First-principles data

compound & symmetry & theory & result \\
\hline
C$_{8}$H$_{2}$Ag$_{5}$N$_{5}$O$_{9}$ & P-1 & r2SCAN+rVV10 shifted to the HSE06 gap & refractive index at 589 nm (at 50° from b) 1.95; refractive index at 589 nm (at 24° from a) 2.16; refractive index at 589 nm (at 45° from c) 2.57 \\
CsLi$_{2}$BrCl$_{2}$ & Cmcm & r2SCAN+rVV10 & electron mass (along a) 0.42 m_e; electron mass (along b) 0.43 m_e; electron mass (along c) 0.43 m_e \\
Ag2AsPS4 & P1 & r2SCAN+rVV10 & computed band gap 2.1 eV \\
K$_{2}$Na$_{2}$SeS & P4mm & hybrid DFT (HSE06) & computed least direct gap 3.27 eV; computed band gap with spin-orbit coupling 3.16 eV \\